{"formula": "TiNi2Cu", "sg": "No. 59", "case": "Nb dopant on a Ti site, 1 in 8", "xc": "DFT (r2SCAN)", "density of states N(E) averaged over approximately E_F ± 0.4 eV [states/eV per atom]": 0.520}
{"formula": "VWMoRu", "sg": "No. 216", "case": "neutral missing W atom, 32-atom cell", "xc": "mBEEF", "density of states N(E) averaged over approximately E_F ± 0.4 eV [states/eV per atom]": 0.769}
{"formula": "BaPt4B4", "sg": "No. 87", "case": "Al dopant on a B site, 1 in 12", "xc": "rev-vdW-DF2", "density of states N(E) averaged over approximately E_F ± 0.4 eV [states/eV per atom]": 0.262}
{"formula": "Al3Sb2As", "sg": "No. 63", "xc": "rSCAN", "density of states N(E) averaged over approximately E_F ± 0.4 eV [states/eV per atom]": 0.284}
{"formula": "Mg5Rh4Ga2", "sg": "No. 2", "xc": "r2SCAN+D3(BJ)", "density of states N(E) averaged over approximately E_F ± 0.4 eV [states/eV per atom]": 0.247}
{"formula": "Ag3AsSe4", "sg": "P-43m", "case": "Si substituting for As, 1 in 4", "xc": "hybrid DFT (HSE06)", "density of states N(E) averaged over approximately E_F ± 0.4 eV [states/eV per atom]": 0.364}
{"formula": "Hf2AuN", "sg": "No. 194", "case": "In dopant on an Au site, 1 in 8", "xc": "hybrid DFT (HSE06)", "density of states N(E) averaged over approximately E_F ± 0.4 eV [states/eV per atom]": 0.288}
{"formula": "Ba2V5O9", "sg": "No. 123", "case": "neutral missing Ba atom, 32-atom cell", "xc": "vdW-DF2", "density of states N(E) averaged over approximately E_F ± 0.4 eV [states/eV per atom]": 0.402}